The etch step (*Ge)(*Si)SiCl2 + HCl(g) → (*Si)SiCl3 + *GeH (HCl breaking the Si-Ge back bond; once the site has reacted with 1 Cl2; Ge in place of one of the site's Si neighbours) on Si(100)-(2×1), with one Cl on each dimer atom (1.18 nm² cell) was studied in r2SCAN+rVV10 (remark: includes the strain of a crowded layer), where its interatomic Si-Cl distance in the activated complex (bond made by the reaction) equals 2.44 angstrom, its interatomic Ge-H distance in the activated complex (bond made by the reaction) equals 2.10 angstrom, its Cl-H separation at the saddle point (bond broken in the reaction) equals 1.38 angstrom, its Si-Ge separation at the saddle point (bond broken in the reaction) equals 3.18 angstrom and its lower bound on the imaginary frequency of the transition state equals 332 1/cm.
Within r2SCAN+rVV10, the etch step (*O)2SiF2 + HCl(g) → (*O)SiClF2 + *OH (HCl breaking the Si-O back bond) on α-quartz SiO2(0001) with 9.7 geminal silanols per nm² (1.44 nm² cell) (remark: the saddle covers only a later part of the step) is found to have an interatomic Si-Cl distance in the activated complex (bond made by the reaction) of 2.22 angstrom, an interatomic O-H distance in the activated complex (bond made by the reaction) of 0.99 angstrom, a Cl-H separation at the saddle point (bond broken in the reaction) of 2.47 angstrom, a Si-O separation at the saddle point (bond broken in the reaction) of 1.86 angstrom and a lower bound on the imaginary frequency of the transition state of 50 1/cm.